Calculated properties

At the GW (G0W0 from PBE) level, ScGaN2 (R-3m) (at 16 GPa) shows a calculated E_gap of 2.6 eV.

According to DFT-PBEsol, Ru3Ni (P-6m2) has a near-Fermi-level density of states (DOS, window half-width ≈ 0.2 eV) of 0.953 states/eV per atom, an average Fermi velocity of 4.063 10⁵ m/s, a GH of 161.3 GPa, a Young's modulus (Voigt–Reuss–Hill average) of 411.9 GPa, a C11 of 561.6 GPa and a C12 of 196.7 GPa.